Computed values

At the PET-OMat-S (machine-learned potential) level, GaInZn<sub>2</sub>Sr (I4mm) shows a bulk elastic modulus of 46 GPa. According to AK13, S<sub>O</sub> (next to 1 Hf and 2 V) in TiHfV<sub>4</sub>O<sub>10</sub> (Amm2) (1-in-30 replacement) has a net spin magnetisation per cell of 24 μB and a largest local magnetic moment (spin contribution) of 1.973 μB. At the HSE06+D3(BJ) level, Cl<sub>S</sub> (site 3 of 7) in W<sub>3</sub>TaS<sub>7</sub>Te (P1) (1-in-14 replacement) shows a density of states within about 0.4 eV of the Fermi energy of 0.158 states/eV per atom. According to PET-OMAD-S (machine-learned potential), Si<sub>Ga</sub> in Ga<sub>2</sub>Pd<sub>5</sub>YLa (P4/mmm) (1-in-8 replacement) has a ΔE<sub>sub</sub> of -0.7 eV. At the HSE06 hybrid DFT level, the (100) surface of Cu2ZrS3 (C2/m) (9.1 Å film) shows a surface energy per unit area of 0.3 J m-2. At the r2SCAN meta-GGA level, neutral V<sub>Cu</sub> (site 2 of 4) in Cu<sub>7</sub>Ir (P4/mmm) (supercell size: 32 atoms) shows a density of states within about 0.4 eV of the Fermi energy of 0.561 states/eV per atom. According to HISS, Sn<sub>2</sub>Ni(010) surface (Pnma) (8.0 Å thick layer) has a density of states within about 0.2 eV of the Fermi energy of 0.398 states/eV per atom. At the vdW-DF3-opt1 level, BiBaS<sub>2</sub>F(100) surface (P4/nmm) (6.3 Å thick layer) shows an electron affinity (EA) of 4.2 eV. At the r2SCAN meta-GGA level, InTa<sub>4</sub>C<sub>2</sub>As (P-6m2) shows an a-axis length of 3.250 angstrom and a unit-cell parameter c of 13.04 angstrom. At the r2SCAN meta-GGA level, In<sub>2</sub>Pd<sub>4</sub>YCa (P-6m2) shows an a-axis length of 4.581 angstrom and a unit-cell parameter c of 9.001 angstrom. At the r2SCAN+D3(BJ)-ATM level, AlTaTi<sub>6</sub>C<sub>4</sub> (P-6m2) shows a density of states within about 0.4 eV of the Fermi energy of 0.444 states/eV per atom. According to r2SCAN meta-GGA, Hf<sub>Cu</sub> in L12 Cu<sub>3</sub>Pt (1-in-24 replacement) has an a-axis length of 3.711 angstrom, a mean dopant–neighbour distance over the 12 closest atoms of 2.688 angstrom and a ΔV/V (per-atom volumes) of 2.273 %. According to r2SCAN meta-GGA, a free-standing 2D crystal of Sn<sub>2</sub>Ti<sub>2</sub>ZrSe<sub>10</sub> has an electron affinity (EA) of 5.4 eV. According to r2SCAN+rVV10, Ni<sub>3</sub>CoFe<sub>2</sub>(100) surface (Cmmm) (3.5 Å thick layer) has an E<sub>vac</sub> − E<sub>F</sub> of 4.6 eV. According to PBEsol+D3, the (0001) surface of BiF3 (P-3c1) (7.2 Å film) has an ionization potential of 8.3 eV. According to DFT (PBEsol), Al<sub>4</sub>Ga<sub>3</sub>LaO<sub>12</sub> (Cm) has an electron effective mass m* of 0.37 mₑ. According to HSE06 hybrid DFT, a neutral Mg vacancy (next to 10 Mg) in SrMg11Ni (P-1) (26-atom cell, from the pure elements) (remark: doubtful: it includes the strain energy of another functional's geometry) has a formation enthalpy of 0.7 eV. According to DD-r2SCANH, neutral V<sub>Si</sub> in Sr<sub>3</sub>Li<sub>4</sub>Si<sub>2</sub>N<sub>6</sub> (C2/m) (supercell size: 45 atoms) has a calculated gap between the highest occupied and lowest unoccupied levels of 0.000 eV, a net spin magnetisation per cell of 4 μB and a largest local magnetic moment (spin contribution) of 0.776 μB. According to vdW-DF2, hcp Ag (P63/mmc) has a density of states within about 0.4 eV of the Fermi energy of 0.278 states/eV per atom. At the HSE06+D3(BJ) level, Hf2Ni2BiSb (C2/m) (remark: doubtful: it includes the strain energy of another functional's geometry) shows a formation energy of -0.4 eV/atom. According to DFT (PBEsol), PtIr<sub>2</sub>(100) surface (I4/mmm) (6.8 Å thick layer) has a density of states within about 0.2 eV of the Fermi energy of 1.534 states/eV per atom. At the HSE06 hybrid DFT level, Bi<sub>3</sub>ScSe<sub>6</sub>(010) surface (P2<sub>1</sub>/m) (8.0 Å thick layer) shows an ionization potential of 5.7 eV. According to DFT-LDA, the (010) surface of Au2GeBi2 (P-1) (6.0 Å film) (remark: doubtful) has a density of states within about 0.2 eV of the Fermi energy of 0.508 states/eV per atom. At the HSE06 hybrid DFT level, W<sub>Ti</sub> (site 2 of 2) in CrTi<sub>3</sub>N<sub>4</sub> (Pmmm) (1-in-12 replacement) shows a density of states within about 0.4 eV of the Fermi energy of 0.227 states/eV per atom, a spin polarization near E<sub>F</sub> of -5.62 % and a largest local magnetic moment (spin contribution) of 2.478 μB. At the DFT (PBEsol) level, AlNbHf<sub>2</sub> (P4/mmm) shows a density of states within about 0.4 eV of the Fermi energy of 1.003 states/eV per atom. According to SevenNet-l3i5+D3(BJ) (machine-learned potential), Ta<sub>2</sub>CuO<sub>6</sub> (Imm2) has a G<sub>H</sub> of 71.54 GPa, a polycrystalline Young's modulus (Hill) of 184.9 GPa, a ν<sub>H</sub> of 0.292, a longitudinal wave speed c<sub>L</sub> in a polycrystal of 5.570 km/s, an isotropic aggregate V<sub>S</sub> of 3.018 km/s and a Debye temperature (elastic) of 434.9 K. According to r2SCAN+rVV10, neutral V<sub>O</sub> (next to 1 Nb and 1 Ta) in NbTaSr<sub>2</sub>O<sub>6</sub> (P4/mmm) (supercell size: 30 atoms) has a density of states within about 0.4 eV of the Fermi energy of 0.246 states/eV per atom. According to TPSS, a neutral Hf vacancy in Hf6Zr2N (Fm-3m) (36-atom cell) has a density of states within about 0.4 eV of the Fermi energy of 1.056 states/eV per atom. At the HSE06+D3(BJ) level, an isolated sheet of AgO₃Se (P1̄, No. 2) (1-layer) shows a calculated energy band gap of 1.1 eV. At the HSE06 hybrid DFT level, Nb<sub>V</sub> in V<sub>2</sub>Mg<sub>3</sub>O<sub>8</sub> (R-3m) (1-in-4 replacement) (remark: doubtful: it includes the strain energy of another functional's geometry) shows a ΔE<sub>sub</sub> of -0.8 eV. At the MS-PBEl level, Nb2W2S5Te3 (P3m1) shows a density of states within about 0.4 eV of the Fermi energy of 0.478 states/eV per atom. At the HISS level, Hf<sub>Nb</sub> (site 2 of 2) in Nb<sub>2</sub>TiPtS<sub>8</sub> (P3m1) (1-in-8 replacement) shows a density of states within about 0.4 eV of the Fermi energy of 0.233 states/eV per atom.